First-principles data

1. Zn8S2Se3Te3 in Pm: PBE theoretical VBM–CBM gap 0.49 eV
2. ordered Co2Si0.25Ge0.75 in #44, external pressure of 4 GPa: LDA theoretical VBM–CBM gap 0.00 eV
3. 2H delafossite cuprous aluminate, +2.4% (0001) biaxial strain, out-of-plane dimension fixed: GW (G0W0 from PBE) theoretical VBM–CBM gap 3.07 eV
4. CsPbIClBr in #47, shear strain of +1.5% between the [010] and [100] directions: PBEsol theoretical VBM–CBM gap 1.28 eV